Calculated properties

Within ωB97M-V/C-PCM//B3LYP-D4, the aqueous cleavage of the Si-N bond of SiF3-NHSiH3 (a cluster model of silicon nitride) by H3PO4 (1 further explicit water, etchant at 1 mol/L, associative path) (remark: this method missed its lab check) is found to have a Gibbs free energy of the reactant complex relative to the separated reactants at 25 °C of 25.5 kJ mol⁻¹, a free energy of the Si–O bond-forming transition state TS1 relative to the isolated reactants at 25 °C of 29.7 kJ mol⁻¹, a G_rel of the 1st intermediate (adduct, T = 25 °C, referenced to separated reactants) of 10.1 kJ mol⁻¹, a Gibbs free energy of the second transition state (H transfer) relative to the separated reactants at 25 °C of 27.1 kJ mol⁻¹, a ΔG(separated reactants → adduct Int2) at 25 °C of -7.1 kJ mol⁻¹ and a TS3 free energy referenced to the free reactants (Si-O bond making, 25 °C) of 6.4 kJ mol⁻¹.
Within r²SCAN-D4/SMD//B3LYP-D4, F⁻-induced Si–N bond scission in Si(NH₂)₃-NH₂ (a cluster representing silicon nitride) in water (associative pathway, 2 additional explicit waters, etchant concentration 1 mol/L) (remark: this method missed its lab check) is found to have a Gibbs free energy of the reactant complex relative to the separated reactants at 25 °C of 23.6 kJ mol⁻¹, a free energy of the Si–F bond-forming transition state TS1 relative to the isolated reactants at 25 °C of 61.7 kJ mol⁻¹, a G_rel of the 1st intermediate (adduct, T = 25 °C, referenced to separated reactants) of 37.5 kJ mol⁻¹, a Gibbs free energy of the second transition state (H transfer) relative to the separated reactants at 25 °C of 32.0 kJ mol⁻¹, a ΔG(separated reactants → adduct Int2) at 25 °C of 28.3 kJ mol⁻¹ and a Gibbs free energy change from the isolated reactants to transition state 3 (silicon–nitrogen bond scission) at 25 °C of 55.0 kJ mol⁻¹.
Within ωB97M-V/C-PCM//B3LYP-D4, the aqueous oxidation of the Si-Si bond of Si(OH)-Si at a corner of a ten-atom cage cut from silicon and capped with H, as on a (111) face (a cluster model of silicon) by peracetic acid with HF (3 further explicit waters, etchant at 1 mol/L, its parts already together, multistep oxidation) (remark: this method missed its lab check) is found to have a Gibbs free energy of the reactant complex relative to the separated reactants at 25 °C of 16.2 kJ mol⁻¹, a Gibbs energy change at 25 °C on going from the separated reactants to transition state 1 (Si-O formation accompanied by 2 H transfers) of 88.2 kJ mol⁻¹, a G_rel of the intermediate (adduct, 25 °C, separated reactants as reference) of 75.3 kJ mol⁻¹, a Gibbs energy at 25 °C of the 2nd TS (forming bond Si–O, breaking bonds Si–Si and O–O) minus that of the separated reactants of 93.1 kJ mol⁻¹ and a free energy of the product complex with respect to the isolated reactants at 25 °C of -484.8 kJ mol⁻¹.
the Ge-Ge bond oxidation of GeH(GeH₃)(OH)-GeH₃ (germanium cluster model) by peracetic acid with HF in aqueous solution (multi-step oxidation pathway, 3 extra explicit waters, 1 mol L⁻¹ pre-associated etchant) was studied in ωB97M-V/SMD//B3LYP-D4 (remark: this method missed its lab check), where its Gibbs free energy of the reactant complex relative to the separated reactants at 25 °C equals 17.2 kJ mol⁻¹, its G_rel of the intermediate (adduct, 25 °C, separated reactants as reference) equals 23.6 kJ mol⁻¹ and its free energy of the product complex with respect to the isolated reactants at 25 °C equals -373.9 kJ mol⁻¹.
borosilicate glass Si-O scission by H₂F₃⁻ (aqueous, cluster model Si(OH)₃-OB(OH)₂) (associative pathway, 3 additional explicit waters, etchant concentration 1 mol/L) was studied in ωB97M-V/SMD//B3LYP-D4 (remark: this method missed its lab check), where its Gibbs free energy of the reactant complex relative to the separated reactants at 25 °C equals 5.4 kJ mol⁻¹, its free energy of the Si–F bond-forming transition state TS1 relative to the isolated reactants at 25 °C equals 34.3 kJ mol⁻¹, its G_rel of the intermediate (adduct, 25 °C, separated reactants as reference) equals 20.5 kJ mol⁻¹, its relative Gibbs energy of TS2 at 25 °C (Si-O cleavage and 2 H transfers, separated reactants set to zero) equals 29.5 kJ mol⁻¹ and its free energy of the product complex with respect to the isolated reactants at 25 °C equals -13.3 kJ mol⁻¹.
the aqueous cleavage of the Si-C bond of Si(OH)2-CH2 in the ring Si(OH)2CH2(SiH2CH2) (a cluster model of SiC or SiCO) by OH⁻ (associative pathway, 3 additional explicit waters, etchant concentration 1 mol/L) was studied in ωB97M-V/SMD//B3LYP-D4 (remark: this method missed its lab check), where its Gibbs free energy of the reactant complex relative to the separated reactants at 25 °C equals -1.7 kJ mol⁻¹, its free energy of the Si–O bond-forming transition state TS1 relative to the isolated reactants at 25 °C equals 45.0 kJ mol⁻¹, its G_rel of the intermediate (adduct, 25 °C, separated reactants as reference) equals 26.4 kJ mol⁻¹, its ΔG_TS2 relative to the free reactants (Si-C breaking with H transfer, T = 25 °C) equals 40.7 kJ mol⁻¹ and its free energy of the product complex with respect to the isolated reactants at 25 °C equals -166.4 kJ mol⁻¹.
Within ωB97M-V/SMD//B3LYP-D4, the cleavage of the Sn–O bond by H₂O₂ (O–O bond retained) in water for the SnF₃-OSn(OH)₃ cluster model of SnO₂ (with 3 extra explicit water molecules and 1 M etchant, route where the new group first attaches to the metal) (remark: this method missed its lab check; includes the metal's uptake of water; the metal may hold too few waters; forms with a further bridge, which can be much lower, were left out) is found to have a Gibbs free energy of the reactant complex relative to the separated reactants at 25 °C of -138.0 kJ mol⁻¹, a free energy of the Sn–O bond-forming transition state TS1 relative to the isolated reactants at 25 °C of -102.7 kJ mol⁻¹, a relative Gibbs energy of intermediate 1 (bond intact, new group other than H2O on the metal center, 25 °C, separated reactants = 0) of -124.2 kJ mol⁻¹, a TS2 free energy vs. free reactants (2 H transfers, 25 °C) of -92.9 kJ mol⁻¹, a ΔG(separated reactants → Int2) at 25 °C, with the bond still intact and a new ligand other than water on the metal of -150.0 kJ mol⁻¹ and a Gibbs free energy change from the isolated reactants to transition state 3 (tin–oxygen bond scission) at 25 °C of -93.7 kJ mol⁻¹.
the aqueous cleavage of the Si-Si bond of SiF-Si across the dimer of a nine-atom cage cut from Si(100) and capped with H (a cluster model of silicon) by water (associative pathway in pure water, 3 extra explicit H2O) was studied in LC-ωPBE-D3(BJ)/SMD//B3LYP-D4 (remark: this method missed its lab check), where its Gibbs free energy of the reactant complex relative to the separated reactants at 25 °C equals 21.6 kJ mol⁻¹, its Gibbs free energy difference ΔG at 25 °C of transition state 1 (Si-O formation accompanied by H transfer) with respect to the sum of the isolated reactants equals 80.9 kJ mol⁻¹, its G_rel of the 1st intermediate (adduct, T = 25 °C, referenced to separated reactants) equals 64.5 kJ mol⁻¹, its G_rel of the second TS (Si–Si bond rupture, 25 °C, zero at the isolated reactants) equals 82.4 kJ mol⁻¹, its free energy of intermediate 2, with the bond cleaved and a new group on the centre, relative to the isolated reactants at 25 °C equals 73.1 kJ mol⁻¹ and its G_rel of the 3rd TS (2 H transfers, T = 25 °C, separated reactants as reference) equals 72.0 kJ mol⁻¹.
the aqueous cleavage of the Si-N bond of Si(NH2)2(OH)-NHSiH3 (a cluster model of silicon nitride) by water (no further explicit waters, etchant at 1 mol/L, associative path) was studied in PBE0-D3(BJ)/SMD//B3LYP-D4 (remark: this method missed its lab check), where its Gibbs free energy of the reactant complex relative to the separated reactants at 25 °C equals 2.3 kJ mol⁻¹, its Gibbs free energy difference ΔG at 25 °C of transition state 1 (Si-O formation accompanied by H transfer) with respect to the sum of the isolated reactants equals 90.8 kJ mol⁻¹, its G_rel of the intermediate (adduct, 25 °C, separated reactants as reference) equals -8.1 kJ mol⁻¹, its Gibbs energy of the Si–N cleavage/H-transfer transition state TS2 at 25 °C relative to the reactants at infinite separation equals 82.3 kJ mol⁻¹ and its free energy of the product complex with respect to the isolated reactants at 25 °C equals -23.0 kJ mol⁻¹.
Within ωB97M-V/SMD//B3LYP-D4, the aqueous cleavage of the Ge-O bond of Ge(OH)F2-OSiH3 (a cluster model of SiGe's oxide) by H2O2 (keeping its O-O bond) (3 further explicit waters, etchant at 1 mol/L, associative path) (remark: this method missed its lab check) is found to have a Gibbs free energy of the reactant complex relative to the separated reactants at 25 °C of 23.9 kJ mol⁻¹, a G_rel of the 1st intermediate (adduct, T = 25 °C, referenced to separated reactants) of 13.1 kJ mol⁻¹, a ΔG(separated reactants → adduct Int2) at 25 °C of 11.5 kJ mol⁻¹, a TS3 free energy referenced to the free reactants (Ge-O bond making, 25 °C) of 29.7 kJ mol⁻¹, a G(INT3, adduct) − G(separated reactants) at 25 °C of 15.6 kJ mol⁻¹ and a free energy of the H-transfer transition state TS4 relative to the isolated reactants at 25 °C of 23.4 kJ mol⁻¹.
Within ωB97M-V/C-PCM//B3LYP-D4, the breaking of the Mo-O bond in a cluster model of MoO₃, MoO₂(OH)-OMoO₂OH, on reaction with HF₂⁻ in the aqueous phase (with 6 extra explicit water molecules and 1 M etchant, route where the new group first attaches to the metal) (remark: this method missed its lab check; includes the metal's uptake of water; the metal may hold too few waters; forms with a further bridge, which can be much lower, were left out) is found to have a Gibbs free energy of the reactant complex relative to the separated reactants at 25 °C of -49.1 kJ mol⁻¹, a free energy of the Mo–F bond-forming transition state TS1 relative to the isolated reactants at 25 °C of -32.6 kJ mol⁻¹, a relative Gibbs energy of intermediate 1 (bond intact, new group other than H2O on the metal center, 25 °C, separated reactants = 0) of -73.8 kJ mol⁻¹, a ΔG‡ of TS2 (Mo–F bond making with H transfer, 25 °C) measured from the separated reactants of -39.7 kJ mol⁻¹, a ΔG(separated reactants → Int2) at 25 °C, with the bond still intact and a new ligand other than water on the metal of -67.8 kJ mol⁻¹ and a Gibbs free energy change from the isolated reactants to transition state 3 (molybdenum–oxygen bond scission) at 25 °C of -43.0 kJ mol⁻¹.
Within r²SCAN-D4/SMD//B3LYP-D4, Si cluster model Si(OH)₃-SiH₂SiH₃ undergoing Si-Si oxidation by aqueous peroxyacetic acid (stepwise oxidation mechanism, 3 additional explicit waters, etchant concentration 1 mol/L) (remark: this method missed its lab check) is found to have a Gibbs free energy of the reactant complex relative to the separated reactants at 25 °C of 11.2 kJ mol⁻¹, a Gibbs free energy difference ΔG at 25 °C of transition state 1 (Si-O formation accompanied by H transfer) with respect to the sum of the isolated reactants of 55.7 kJ mol⁻¹, a G_rel of the intermediate (adduct, 25 °C, separated reactants as reference) of 40.6 kJ mol⁻¹, a Gibbs energy at 25 °C of the 2nd TS (forming bond Si–O, breaking bonds Si–Si and O–O) minus that of the separated reactants of 32.4 kJ mol⁻¹ and a free energy of the product complex with respect to the isolated reactants at 25 °C of -515.6 kJ mol⁻¹.
Within ωB97M-V/SMD//B3LYP-D4, the aqueous In(OH)₂(H₂O)-PH₂ + HF reaction (In–P cleavage, InP cluster model) (with 6 extra explicit water molecules and 1 M etchant, route where the new group first attaches to the metal) (remark: this method missed its lab check; includes the metal's uptake of water; the metal may hold too few waters) is found to have a Gibbs free energy of the reactant complex relative to the separated reactants at 25 °C of -37.0 kJ mol⁻¹, a ΔG(TS1) vs. separated reactants (H transfer, 25 °C) of 38.4 kJ mol⁻¹, a free energy of the first intermediate with respect to the isolated reactants, bond intact and no new non-aqua group on the metal, 25 °C of -0.3 kJ mol⁻¹, a free energy of the second transition state with respect to the isolated reactants, In–F bond making and In–O bond breaking, 25 °C of 19.3 kJ mol⁻¹, a ΔG(separated reactants → Int2) at 25 °C, with the bond still intact and a new ligand other than water on the metal of -16.2 kJ mol⁻¹ and a free energy of the product complex with respect to the isolated reactants at 25 °C of -20.8 kJ mol⁻¹.
the oxidation of the Si–H bond in the silicon cluster model SiH(SiH₃)₂–H by HO₂⁻ in aqueous solution (stepwise oxidation mechanism, 4 additional explicit waters, etchant concentration 1 mol/L) was studied in PBE0-D3(BJ)/SMD//B3LYP-D4 (remark: this method missed its lab check), where its Gibbs free energy of the reactant complex relative to the separated reactants at 25 °C equals 20.2 kJ mol⁻¹, its free energy of the Si–O bond-forming transition state TS1 relative to the isolated reactants at 25 °C equals 39.2 kJ mol⁻¹, its G_rel of the intermediate (adduct, 25 °C, separated reactants as reference) equals 29.5 kJ mol⁻¹, its ΔG(isolated reactants → TS2) at 25 °C (H-O forms while Si-H and O-O break in TS2) equals 70.2 kJ mol⁻¹ and its free energy of the product complex with respect to the isolated reactants at 25 °C equals -406.1 kJ mol⁻¹.
Ta–N bond scission by HF(aq) in the TaO(OH)₂-NHTaO(OH)₂ cluster model of an oxidized Ta nitride surface (with 3 extra explicit water molecules and 1 M etchant, route where the new group first attaches to the metal) was studied in LC-ωPBE-D3(BJ)/SMD//B3LYP-D4 (remark: this method missed its lab check; includes the metal's uptake of water; the metal may hold too few waters; forms with a further bridge, which can be much lower, were left out), where its Gibbs free energy of the reactant complex relative to the separated reactants at 25 °C equals -113.1 kJ mol⁻¹, its Gibbs free energy difference ΔG at 25 °C of transition state 1 (Ta-F formation accompanied by H transfer) with respect to the sum of the isolated reactants equals -99.4 kJ mol⁻¹, its free energy at 25 °C of the intermediate with the bond unbroken and a new non-aqua ligand on the metal centre, relative to the isolated reactants equals -167.6 kJ mol⁻¹ and its Gibbs energy of the Ta–N cleavage/H-transfer transition state TS2 at 25 °C relative to the reactants at infinite separation equals -109.8 kJ mol⁻¹.